r²SCAN predicts that CdCs2AsH (P21/m) has an energy at which optical absorption first reaches 10 per micrometre of 2.044 eV, an optical reflectivity at a wavelength of 589 nm of 29.65 %, an index of refraction n for 589 nm light of 3.257, an extinction coefficient at 589 nm of 0.632, an index of refraction n for 193 nm light of 1.193 and an extinction coefficient at 193 nm of 1.298.